DFT results

compound & symmetry & system & theory & on-site force constant along the stiffest axis (all other atoms fixed) [eV/Å²] & self-force constant along the middle principal axis with the rest of the lattice frozen [eV/Å²] & smallest eigenvalue of the on-site force-constant matrix with all other atoms held fixed [eV/Å²] \\
\hline
4H-silicon carbide & P63mc, No. 186 & C(Si), 4H polytype, charge 0, C3v symmetry, atom: the defect's C, with 4 C as neighbours & r2SCAN & 21.4 & 21.0 & 20.7 \\